DFT results

r2SCAN+rVV10 gives antipolar Pbca-Hf0.5Zr0.5O2 with 3.12% of the host cations replaced by barium and 1.56% of the oxygen sites left vacant to compensate (epitaxially strained to the (001) plane of the polar phase at -2% biaxial strain, in its own lowest-energy orientation, single Zr16Hf15BaO63 SQS) an effective coordination number of Ba of 7.2, a mean bond length of Ba of 2.623 Å, an effective coordination number of Hf of 6.7, a mean bond length of Hf of 2.128 Å, an effective coordination number of Zr of 6.6 and a mean bond length of Zr of 2.146 Å.